{"formula": "a-InGaZnO4 obtained at a quenching rate of 270 K ps⁻¹", "case": "Zn atom (neighbours O at 1.92, 1.96 and 1.97 Å; H at 1.78 Å; nearest metal Ga at 2.97 Å; 1.78 Å from the defect) at an O vacancy holding one H (charge +1; as H on metal; the missing O was bonded to 2 In and 2 Zn; nearest metals Zn at 2.0 Å, Zn at 2.0 Å, In at 2.1 Å, Zn at 3.2 Å and Ga at 3.3 Å)", "xc": "LAK on r²SCAN geometries", "remark": "such values missed their lab check; a learned potential made the glass; includes a lasting rearrangement of the glass", "⁶⁷Zn NQCC (C_Q) [MHz]": -13.6, "EFG asymmetry parameter η": 0.59}